Computed values

At the r2SCAN meta-GGA level, N substituting for O (next to 3 Ni) in Ni3Zn2O8 in P63mc (1 in 16) shows a net spin magnetization integrated over the cell of 0.996 Bohr magnetons and a maximum site-projected spin moment of 0.420 Bohr magnetons.
At the r2SCAN meta-GGA level, neutral cadmium on the aluminum site in rhombohedral ZnCdGaAl₃O₈ in R3m, rhombohedral (supercell of 28 atoms) (remark: doubtful) shows a net spin magnetization integrated over the cell of 0.103 Bohr magnetons and a maximum site-projected spin moment of 0.016 Bohr magnetons.
At the DFT (PBE) level, a neutral vacant barium site (site 2 of 4) in hexagonal Ba₃SSe₂ in P6̄m2, hexagonal (supercell of 36 atoms) (remark: doubtful: the moment doesn't fit the electron count, so bands are partly filled on this k-mesh) shows a net spin magnetization integrated over the cell of 1.806 Bohr magnetons and a maximum site-projected spin moment of 0.128 Bohr magnetons.
At the DFT (PBEsol) level, palladium incorporated on the ruthenium sublattice in cubic RuGe in Pm3̄m, cubic (1 of 16 replaced) (remark: doubtful) shows a net spin magnetization integrated over the cell of 0.194 Bohr magnetons and a maximum site-projected spin moment of 0.063 Bohr magnetons.
At the DFT-LDA level, a neutral vacant nitrogen site in willemite-II Si₃N₄ (supercell of 28 atoms) shows a net spin magnetization integrated over the cell of 0.982 Bohr magnetons and a maximum site-projected spin moment of 0.194 Bohr magnetons.
At the r2SCAN meta-GGA level, tin incorporated on the bismuth sublattice in monoclinic BiVO₄ in C2/c, monoclinic (1 of 4 replaced) shows a net spin magnetization integrated over the cell of 0.997 Bohr magnetons and a maximum site-projected spin moment of 0.314 Bohr magnetons.
According to DFT-LDA, Ge substituting for Al in a sheet of AlS (1 in 18) (remark: doubtful) has a net spin magnetization integrated over the cell of 0.000 Bohr magnetons and a maximum site-projected spin moment of 0.000 Bohr magnetons.
According to DFT (PBEsol), a neutral O interstitial in CsBC7 in Amm2 (36-atom cell) (remark: doubtful: the moment doesn't fit the electron count, so bands are partly filled on this k-mesh) has a net spin magnetization integrated over the cell of 1.104 Bohr magnetons and a maximum site-projected spin moment of 0.677 Bohr magnetons.
According to DFT (PBEsol), indium incorporated on the cadmium sublattice in a sheet of CdCl₂ (doped with 14.3% indium) (remark: doubtful) has a net spin magnetization integrated over the cell of 1 Bohr magnetons and a maximum site-projected spin moment of 0.385 Bohr magnetons.
According to r2SCAN meta-GGA, gallium incorporated on the zinc sublattice (site 1 of 2) in rhombohedral ordered Mg₀.₅Zn₀.₅Te in R3m, rhombohedral (1 of 8 replaced) (remark: doubtful: the moment doesn't fit the electron count, so bands are partly filled on this k-mesh) has a net spin magnetization integrated over the cell of 0.596 Bohr magnetons and a maximum site-projected spin moment of 0.139 Bohr magnetons.
According to DFT (PBEsol), S substituting for Br in Li3Cl2Br in C2/m (1 in 5) (remark: doubtful: it relaxed to a cell whose proportions differ from the given one's by over 8%) has a net spin magnetization integrated over the cell of 1 Bohr magnetons and a maximum site-projected spin moment of 0.370 Bohr magnetons.
According to DFT (PBE), neutral tantalum on the vanadium site in trirutile Ta₂VO₆ (supercell of 36 atoms) (remark: doubtful: the moment doesn't fit the electron count, so bands are partly filled on this k-mesh) has a net spin magnetization integrated over the cell of 4.704 Bohr magnetons and a maximum site-projected spin moment of 2.186 Bohr magnetons.
At the PBE+D3(BJ) level, cadmium incorporated on the indium sublattice in hexagonal InTe in P6₃/mmc, hexagonal ((0001)-oriented, in-plane biaxial strain of -1.2%, 1 of 16 sites doped) (remark: doubtful: the moment doesn't fit the electron count, so bands are partly filled on this k-mesh) shows a net spin magnetization integrated over the cell of 0.505 Bohr magnetons and a maximum site-projected spin moment of 0.020 Bohr magnetons.
At the LAK level, a neutral vacant phosphorus site (site 4 of 7) in orthorhombic In₂Ga₄AlP₇ in Imm2, orthorhombic (supercell of 28 atoms) (remark: doubtful) shows a net spin magnetization integrated over the cell of 0.500 Bohr magnetons and a maximum site-projected spin moment of 0.038 Bohr magnetons.
According to DFT (PBEsol), neutral gallium on the phosphorus site (next to 2 Al, 1 Ga and 1 In) in monoclinic In₂Ga₂AlP₅ in Cm, monoclinic (supercell of 30 atoms) (remark: doubtful) has a net spin magnetization integrated over the cell of 0.303 Bohr magnetons and a maximum site-projected spin moment of 0.048 Bohr magnetons.
At the DFT-LDA level, iron incorporated on the molybdenum sublattice in trigonal ordered W₀.₅Mo₀.₅S₂ in P3̄m1, trigonal (1 of 8 replaced) shows a net spin magnetization integrated over the cell of 1.996 Bohr magnetons and a maximum site-projected spin moment of 1.636 Bohr magnetons.
At the HSE06 hybrid DFT level, aluminum incorporated on the germanium sublattice (site 2 of 2) in 4H-GeC in P6₃mc, hexagonal ((0001)-oriented, in-plane biaxial strain of -2%, 1 of 16 sites doped) (remark: doubtful) shows a net spin magnetization integrated over the cell of 0.000 Bohr magnetons and a maximum site-projected spin moment of 0.000 Bohr magnetons.
According to PBEsol+D3(BJ), a neutral vacant aluminum site (site 1 of 5) in monoclinic GaAl₅P₆ in Cm, monoclinic (supercell of 36 atoms) (remark: doubtful: the moment doesn't fit the electron count, so bands are partly filled on this k-mesh) has a net spin magnetization integrated over the cell of 1.208 Bohr magnetons and a maximum site-projected spin moment of 0.203 Bohr magnetons.
At the r²SCAN+rVV10 level, Zr substituting for Sc (site 2 of 2) in Sc2Au2SnGe in P-4m2 (1 in 8) (remark: doubtful) shows a net spin magnetization integrated over the cell of 0.280 Bohr magnetons and a maximum site-projected spin moment of 0.023 Bohr magnetons.
At the DFT (PBEsol) level, a neutral Zn vacancy in Zn4SO3 in P-43m (32-atom cell) (remark: doubtful: the moment doesn't fit the electron count, so bands are partly filled on this k-mesh) shows a net spin magnetization integrated over the cell of 1.561 Bohr magnetons and a maximum site-projected spin moment of 0.190 Bohr magnetons.
According to r2SCAN meta-GGA, a neutral vacant titanium site (site 1 of 3) in trigonal TiSiC₂ in P3m1, trigonal (supercell of 36 atoms) has a net spin magnetization integrated over the cell of 1.918 Bohr magnetons and a maximum site-projected spin moment of 0.296 Bohr magnetons.
According to PBE+D3(BJ), a neutral interstitial hydrogen atom in monoclinic GaAl₂PAs₂ in Pm, monoclinic (supercell of 24 atoms) (remark: doubtful) has a net spin magnetization integrated over the cell of 0.204 Bohr magnetons and a maximum site-projected spin moment of 0.026 Bohr magnetons.
According to DFT-LDA, a neutral Al vacancy (next to 2 As and 2 P) in Al4PAs3 in Amm2 (32-atom cell) (remark: doubtful) has a net spin magnetization integrated over the cell of 0.438 Bohr magnetons and a maximum site-projected spin moment of 0.128 Bohr magnetons.
At the DFT (PBE) level, neutral interstitial iodine in matlockite-type BaFI in P4/nmm, tetragonal (supercell of 24 atoms) (remark: doubtful) shows a net spin magnetization integrated over the cell of 0.333 Bohr magnetons and a maximum site-projected spin moment of 0.086 Bohr magnetons.